Calculations on AgCu2I4 (P-42m) (+2% biaxial strain in the (110) plane) with DFT (r2SCAN) yield a unit cell dimension a of 5.998 Å, a c of 6.486 Å, a calculated density of 5.288 g cm⁻³, a ⟨d_NN⟩ of 2.629 Å, a minimum distance from I to its nearest neighbors of 2.593 Å and a maximum distance from I to its first-shell neighbors of 2.816 Å.
Calculations on KNaSr2Cl6 (R3) ((10-10) in-plane biaxial strain of -2.4%, no out-of-plane cell relaxation) with DFT (r2SCAN) yield a calculated band gap E_g of 6.1 eV.
With DFT-PBEsol, we obtain for Fe2Pd3Ni3 (Pm) (-1.5% biaxial strain in the (001) plane) a N(E) within ~0.2 eV of E_F of 1.022 states/eV per atom, a DOS spin polarization near E_F of -60.25 %, a maximum atom-resolved spin moment of 2.719 Bohr magnetons, a strain energy E_s of 7.035 meV atom⁻¹ and an average in-plane stress (tensile positive) of -6.084 GPa.
With MACE-MPA-0 (machine-learned potential), we obtain for Pb3Te2Br2 (C2/m) a B_0 of 15 GPa.
With DFT-PBEsol, we obtain for Ca2Cd4Zn3Ga (P-4m2) an average volume per atom of 21 Å3/atom.
Calculations on ZnSnCl6 (P312) with DFT-PBEsol yield a B_0 of 40 GPa.
Calculations on BiGaSeO6 (P312) with hybrid DFT (HSE06) (remark: doubtful: two programs disagree under PBEsol) yield a calculated band gap E_g of 3.1 eV.
With PBEsol+D3, we obtain for C2H4As4 (Cc) an electron band mass of 0.69 m_e.